DFT results

The (10-10) surface plane of TiHfSi (space group No. 189) (12.0 Å film) was studied in r²SCAN+SOC, where its surface energy equals 2.55 J m⁻².
Within HSE12s, the (100) surface of TaWMo2 (space group Immm) (11.1 Å film) (remark: doubtful: it includes the strain energy of another functional's geometry) is found to have a surface energy of 3.97 J m⁻².
The (11-20) surface plane of Sc<sub>3</sub>S<sub>2</sub> (space group No. 166) (5.3 Å film) was studied in DFT (PBEsol), where its surface energy equals 1.24 J m⁻².
Within PET-MAD-S 1.6 (machine-learned potential), the (100) surface plane of Al<sub>2</sub>ZnPtY (space group No. 107) (10.2 Å film) is found to have a surface energy of 1.54 J m⁻².